crystal & case & method & remark & result \\
\hline
InGaZnO$_4$ (amorphous, low density, 5.24 g/cm³) & O atom (of a hydroxyl; neighbours Ga at 1.88 Å (which has 4 O), In at 2.15 Å (5 O); H at 0.966 Å; 0.97 Å from the defect) at interstitial H (charge +1; as a hydroxyl; nearest metals Ga at 2.4 Å, In at 2.6 Å, Zn at 3.2 Å, Zn at 3.4 Å and Ga at 3.8 Å) & r²SCAN ΔSCF & a learned potential made the glass; the structure isn't a minimum in HSE06; without the cell's charged background, about 0.2 eV higher per unit of positive charge & core-level O 1s binding-energy shift (relative to its element's mean in the defect-free film) 2.02 eV \\
SiO$_2$(101) (α-cristobalite, single SiOH: 4.9 nm⁻²) & O atom (in HMgO; bonded to H and Mg; accepting an H bond from O) of the adsorbed product of the step O-Mg(C5H5)* + H2O → O-Mg(OH)* + CpH (earlier: MgCp2 binds at O-H and loses Cp as CpH), coverage 0.61 per nm² & r²SCAN ΔSCF on r²SCAN+rVV10 geometries & not checked against measurements; the product may have lower forms & core-level O 1s binding-energy shift (relative to O bonded to 2 H in gaseous H2O) -2.93 eV; initial-state part of the O 1s shift (relative to O bonded to 2 H in gaseous H2O) -0.96 eV; final-state (screening) part of the O 1s shift (relative to O bonded to 2 H in gaseous H2O) -1.97 eV \\